DFT results

## TiMoSi (space group P31m), Hf dopant on a Ti site (HfTi), 1-in-9 replacement
optB88-vdW results
remark: doubtful: it includes the strain energy of another functional's geometry
ΔE_sub: -0.03 eV

## TiPdCuIn (space group F-43m)
DFT-LDA results
remark: doubtful: it includes the strain energy of another functional's geometry
E_f: -0.37 eV per atom